crystal  space group  system  theory  remark  site-averaged absolute magnetic moment [μB]  maximum absolute atomic magnetic moment [μB]
ruthenium metal  #194  randomly distributed substitutional Mn on Ru sites, 3.1 per 100 host sites, ferromagnetic initial configuration  PBEsol  -  0.01  0.46
Co2Si  Pnma  randomly placed Si atoms on Co sites, 3.1 per 100 lattice sites, or 5% of the Co sites, begun with parallel moments  LDA on PBEsol geometries  any ferromagnetism of this host is weak, and may not be real  0.07  0.23